DFT results

PBEsol predicts that N2 Nb1 Ta1 (P-6m2) has a phonon contribution to the resistivity at T = 300 K along the best-conducting axis, including spin-orbit effects of 29.26 uOhm cm, a ρ_max/ρ_min over crystal directions (SOC included) of 11.71, a Ziman electron-phonon resistivity at 77 K with SOC of 2.48 uOhm cm, a temperature coefficient of the phonon-limited resistivity at 300 K with spin-orbit coupling of 0.491 % per K, a Drude relaxation time at 300 K with spin-orbit coupling of 36.6 fs and a Drude plasma frequency ωp from PBEsol with SOC of 1.78 eV.
PBEsol predicts that C4 Hf3 Zr1 (Pm-3m) has a phonon contribution to the resistivity at T = 300 K along the best-conducting axis, including spin-orbit effects of 15.98 uOhm cm, a ρ_max/ρ_min over crystal directions (SOC included) of 1.00, a Ziman electron-phonon resistivity at 77 K with SOC of 1.08 uOhm cm, a temperature coefficient of the phonon-limited resistivity at 300 K with spin-orbit coupling of 0.515 % per K, a Drude relaxation time at 300 K with spin-orbit coupling of 30.6 fs and a Drude plasma frequency ωp from PBEsol with SOC of 3.16 eV.
PBEsol gives In1 Tl2 (P63/mmc) a phonon contribution to the resistivity at T = 300 K along the best-conducting axis, including spin-orbit effects of 16.93 uOhm cm, a ρ_max/ρ_min over crystal directions (SOC included) of 1.29, a Ziman electron-phonon resistivity at 77 K with SOC of 4.85 uOhm cm, a temperature coefficient of the phonon-limited resistivity at 300 K with spin-orbit coupling of 0.336 % per K, a Drude relaxation time at 300 K with spin-orbit coupling of 4.3 fs and a Drude plasma frequency ωp from PBEsol with SOC of 7.59 eV.
PBEsol predicts that In1 Rh2 Sc1 (Fm-3m) has a phonon contribution to the resistivity at T = 300 K along the best-conducting axis, including spin-orbit effects of 9.13 uOhm cm, a ρ_max/ρ_min over crystal directions (SOC included) of 1.00, a Ziman electron-phonon resistivity at 77 K with SOC of 1.38 uOhm cm, a temperature coefficient of the phonon-limited resistivity at 300 K with spin-orbit coupling of 0.364 % per K, a Drude relaxation time at 300 K with spin-orbit coupling of 57.4 fs and a Drude plasma frequency ωp from PBEsol with SOC of 3.06 eV.
PBEsol predicts that Bi4 Cs1 Hf3 Sb1 (P6/mmm) has a phonon contribution to the resistivity at T = 300 K along the best-conducting axis, including spin-orbit effects of 30.43 uOhm cm, a ρ_max/ρ_min over crystal directions (SOC included) of 16.80, a Ziman electron-phonon resistivity at 77 K with SOC of 9.59 uOhm cm, a temperature coefficient of the phonon-limited resistivity at 300 K with spin-orbit coupling of 0.342 % per K, a Drude relaxation time at 300 K with spin-orbit coupling of 8.9 fs and a Drude plasma frequency ωp from PBEsol with SOC of 3.53 eV.
PBEsol predicts that Ta5VRe4 (P4/mmm) has a phonon contribution to the resistivity at T = 300 K along the best-conducting axis, including spin-orbit effects of 4.45 uOhm cm, a ρ_max/ρ_min over crystal directions (SOC included) of 1.97, a Ziman electron-phonon resistivity at 77 K with SOC of 0.72 uOhm cm, a temperature coefficient of the phonon-limited resistivity at 300 K with spin-orbit coupling of 0.370 % per K, a Drude relaxation time at 300 K with spin-orbit coupling of 37.7 fs and a Drude plasma frequency ωp from PBEsol with SOC of 4.94 eV.
PBEsol gives Nb1 Re1 Ta1 (I4mm) a phonon contribution to the resistivity at T = 300 K along the best-conducting axis, including spin-orbit effects of 4.02 uOhm cm, a ρ_max/ρ_min over crystal directions (SOC included) of 1.65, a Ziman electron-phonon resistivity at 77 K with SOC of 0.60 uOhm cm, a temperature coefficient of the phonon-limited resistivity at 300 K with spin-orbit coupling of 0.372 % per K, a Drude relaxation time at 300 K with spin-orbit coupling of 28.5 fs and a Drude plasma frequency ωp from PBEsol with SOC of 6.09 eV.
PBEsol predicts that Hf1 In1 N1 Sc1 (P-6m2) has a phonon contribution to the resistivity at T = 300 K along the best-conducting axis, including spin-orbit effects of 8.65 uOhm cm, a ρ_max/ρ_min over crystal directions (SOC included) of 12.78, a Ziman electron-phonon resistivity at 77 K with SOC of 1.63 uOhm cm, a temperature coefficient of the phonon-limited resistivity at 300 K with spin-orbit coupling of 0.401 % per K, a Drude relaxation time at 300 K with spin-orbit coupling of 26.2 fs and a Drude plasma frequency ωp from PBEsol with SOC of 3.87 eV.
PBEsol gives Pt1 Te1 (P63mc) a phonon contribution to the resistivity at T = 300 K along the best-conducting axis, including spin-orbit effects of 20.69 uOhm cm, a ρ_max/ρ_min over crystal directions (SOC included) of 7.08, a Ziman electron-phonon resistivity at 77 K with SOC of 6.09 uOhm cm, a temperature coefficient of the phonon-limited resistivity at 300 K with spin-orbit coupling of 0.345 % per K, a Drude relaxation time at 300 K with spin-orbit coupling of 9.1 fs and a Drude plasma frequency ωp from PBEsol with SOC of 4.31 eV.
PBEsol gives MoP (P-6m2) a phonon contribution to the resistivity at T = 300 K along the best-conducting axis, including spin-orbit effects of 8.35 uOhm cm, a ρ_max/ρ_min over crystal directions (SOC included) of 1.39, a Ziman electron-phonon resistivity at 77 K with SOC of 0.90 uOhm cm, a temperature coefficient of the phonon-limited resistivity at 300 K with spin-orbit coupling of 0.411 % per K, a Drude relaxation time at 300 K with spin-orbit coupling of 15.4 fs and a Drude plasma frequency ωp from PBEsol with SOC of 5.56 eV.
PBEsol gives Ta2Nb2Re3 (I4/mmm) a phonon contribution to the resistivity at T = 300 K along the best-conducting axis, including spin-orbit effects of 6.12 uOhm cm, a ρ_max/ρ_min over crystal directions (SOC included) of 1.64, a Ziman electron-phonon resistivity at 77 K with SOC of 0.90 uOhm cm, a temperature coefficient of the phonon-limited resistivity at 300 K with spin-orbit coupling of 0.372 % per K, a Drude relaxation time at 300 K with spin-orbit coupling of 31.6 fs and a Drude plasma frequency ωp from PBEsol with SOC of 4.69 eV.
PBEsol predicts that ScZrPd6 (Fm-3m) has a phonon contribution to the resistivity at T = 300 K along the best-conducting axis, including spin-orbit effects of 6.96 uOhm cm, a ρ_max/ρ_min over crystal directions (SOC included) of 1.00, a Ziman electron-phonon resistivity at 77 K with SOC of 1.02 uOhm cm, a temperature coefficient of the phonon-limited resistivity at 300 K with spin-orbit coupling of 0.364 % per K, a Drude relaxation time at 300 K with spin-orbit coupling of 47.6 fs and a Drude plasma frequency ωp from PBEsol with SOC of 3.85 eV.